Simulation summary

Calculations on Sn4PdCo2 (R-3m, no. 166) ((0001)-plane biaxial strain: +0.75%) with MACE-MPA-0 (machine-learned potential) yield a lowest optical phonon at the zone centre (negative if imaginary) of 78.57 cm⁻¹.

With r2SCAN, we obtain for B4AlSb3As2 (Imm2) (+1.5% uniaxial strain along [001]) a lattice constant a of 3.656 Å, a lattice constant b of 18.91 Å, a lattice constant c of 5.279 Å, a density of 5.329 g/cm³, a mean distance to the nearest neighbour of 2.209 Å and a shortest distance from As to its first shell of neighbours of 2.100 Å.

With SevenNet-0 (machine-learned potential), we obtain for InPt6Si (P4/mmm, no. 123) (remark: without LO-TO splitting) a top optical phonon of 165 cm⁻¹.

Calculations on MgAuCsTe2 (Cmme, no. 67) ((010)-plane biaxial strain: +1.5%) with HSE06 yield a longest distance from Te to its first shell of neighbours of 2.836 Å and a strain normal to the (010) plane of -1.152 %.

With HSE06, we obtain for Ca4SeTe3 (Cmmm, no. 65) a calculated band gap of 2.3 eV.

With LDA, we obtain for hcp Ag (P63/mmc) (+1% biaxial strain in the (11-20) plane) a lowest optical phonon at the zone centre (negative if imaginary) of 69.39 cm⁻¹.

Calculations on 2H-YCuO2 (P63/mmc) (+0.8% uniaxial strain along [0001]) with HSE06 yield a calculated smallest direct gap of 4.093 eV, an energy relative to the unstrained cell of 0.694 meV/atom and a uniaxial stress, positive in tension of 1.820 GPa.

Calculations on SnGe (P-3m1, no. 164) with PBEsol yield a density of states within about 0.2 eV of the Fermi level of 0.244 states/eV per atom and a mean Fermi velocity of 4.469 10⁵ m/s.

With r2SCAN, we obtain for ZnAgCd2Ba (I4mm, no. 107) a lowest optical phonon at the zone centre (negative if imaginary) of 63.71 cm⁻¹.

Calculations on Ga12Ru3Fe (Amm2, no. 38) (under biaxial strain of +3.6% in the (001) plane, other dimensions fixed) with HSE06 (remark: without LO-TO splitting) yield a top optical phonon of 314 cm⁻¹.

With HSE06, we obtain for WNbVC3 (I4mm, no. 107) an elastic constant C33 of 600.5 GPa, an elastic constant C44 of 173.1 GPa, a Poisson's ratio (Hill average) of 0.236, a longitudinal speed of sound in a polycrystal of 7.925 km/s, a transverse speed of sound in a polycrystal of 4.657 km/s and an elastic Debye temperature of 710.8 K.

Calculations on Ge2SnS2Se (P3m1, no. 156) with PBEsol yield an elastic constant C44 of 40.96 GPa, a Poisson's ratio (Hill average) of 0.239, a longitudinal speed of sound in a polycrystal of 4.169 km/s, a transverse speed of sound in a polycrystal of 2.441 km/s and an elastic Debye temperature of 289.3 K.